Simulation summary

1. Ca2PbCl6 [#174]: DD-RSH-CAM with spin-orbit coupling theoretical band gap Eg 5.32 eV
2. BeHPO4·H2O [Cc]: HSE06 hybrid DFT theoretical band gap Eg 7.72 eV
3. Hg3Te2Se [#144]: G0W0 with spin-orbit coupling theoretical band gap Eg 1.18 eV
4. Sr2Pt9Au8 [#166]: r2SCAN meta-GGA theoretical band gap Eg 0.00 eV
5. Ba2CdP2 [Cmc21]: r2SCAN+rVV10 theoretical band gap Eg 1.04 eV
6. NaFeIO6 [#5]: r2SCAN+U theoretical band gap Eg 0.66 eV
7. PbLu2F8 [#11]: HSE06 hybrid DFT theoretical band gap Eg 7.19 eV
8. FeO [I-4m2]: HSE06 hybrid DFT theoretical band gap Eg 1.32 eV
9. K2SiTe3 [#36]: HSE06 hybrid DFT theoretical band gap Eg 2.29 eV
10. Li3BiO4 [#12]: HSE06 hybrid DFT theoretical band gap Eg 2.89 eV
11. NH4B5O8·4H2O [#82]: r2SCAN+rVV10 theoretical band gap Eg 5.97 eV
12. RaHfBr6 [R-3]: HSE06 hybrid DFT theoretical band gap Eg 4.42 eV
13. Rb2TiVF11 [I4mm], no spin: r2SCAN meta-GGA theoretical band gap Eg 2.95 eV
14. Cu2HgHfTe4 [P-42m]: r2SCAN+rVV10 theoretical band gap Eg 0.80 eV
15. NaTl2GaF6 [#225]: HSE06 hybrid DFT theoretical band gap Eg 5.59 eV
16. Tl2CdSnS4 [#125]: r2SCAN meta-GGA theoretical band gap Eg 1.22 eV
17. NiSe6Br2 [P-1]: DD-r2SCANH with spin-orbit coupling theoretical band gap Eg 1.72 eV
18. LiHgO [#139]: HSE06 hybrid DFT theoretical band gap Eg 1.91 eV
19. MnRuBr6 [#149]: r2SCAN+U+rVV10 theoretical band gap Eg 0.00 eV
20. Li2CuO2 [Immm]: HSE06 hybrid DFT theoretical band gap Eg 3.48 eV
21. BeBrCl [#36]: HSE06+D3 theoretical band gap Eg 6.92 eV
22. half-Heusler LiInSn: HSE06 hybrid DFT theoretical band gap Eg 0.16 eV
23. KBPO4F [#9]: HSE06 hybrid DFT theoretical band gap Eg 8.14 eV
24. Eu2(CO3)F2 [#42]: r2SCAN meta-GGA theoretical band gap Eg 1.02 eV